First-principles data

According to DFT-r2SCAN, CeThN<sub>2</sub>Te (I4mm, #107) has a ΔE<sub>f</sub> of -1.93 eV per atom. At the r²SCAN+rVV10 level, UV<sub>2</sub>O<sub>8</sub> (C2/m, #12) shows a ΔE<sub>f</sub> of -2.74 eV per atom. At the DFT-r2SCAN level, HgAu<sub>2</sub>O<sub>4</sub> (I4<sub>1</sub>/a, #88) shows a ΔE<sub>f</sub> of -0.29 eV per atom. At the DFT-r2SCAN level, Au<sub>4</sub>Si (I-42m, #121) shows a ΔE<sub>f</sub> of -0.02 eV per atom. At the r²SCAN+rVV10 level, RbLuS<sub>2</sub> (R-3m, #166) shows a ΔE<sub>f</sub> of -2.13 eV per atom. At the DFT-PBEsol level, Li2InPb (Fm-3m) shows a ΔE<sub>f</sub> of -0.29 eV per atom. At the r²SCAN+rVV10 level, LiMgSiPN4 (No. 82) shows a ΔE<sub>f</sub> of -1.21 eV per atom. At the r²SCAN+rVV10 level, Cs<sub>2</sub>Rb<sub>3</sub>AgSb<sub>2</sub> (R3m, #160) shows a ΔE<sub>f</sub> of -0.53 eV per atom.